Calculated properties

According to LDA, a nanosheet of Se3Zr has an electron affinity of 5.2 eV.
At the PBE level, a nanosheet of BrIOV shows an electron affinity of 5.0 eV.
According to HSE03, a nanosheet of Sb2SnTe4 has an electron affinity of 4.3 eV.
At the PBE level, a nanosheet of Te2W shows an electron affinity of 3.1 eV.
According to PBE, a nanosheet of ordered InSe0.5S0.5 (biaxially strained in plane by +0.5%) (remark: doubtful) has an electron affinity of 4.5 eV.
According to LDA, a nanosheet of BrClGe4P2 (uniaxial strain εyy = +6%, y in-plane and ⊥ shortest lattice vector) (remark: doubtful) has an electron affinity of 4.6 eV.
At the vdW-DF level, a sheet of AuBr shows an electron affinity of 5.9 eV.
At the r2SCAN level, a nanosheet of SeSn shows an electron affinity of 3.2 eV.